crystal & symmetry & theory & result \\
\hline
CdSiTe₃ & No. 162 & r2SCAN+D4 & formation energy ΔE_cp relative to the most competing phases 100 meV per atom; electronic density of states at the Fermi level N(E_F) 0.76 per eV per atom \\
silicon(IV) oxide (SiO₂) & No. 9 & DFT-r2SCAN & formation energy ΔE_cp relative to the most competing phases 7 meV per atom \\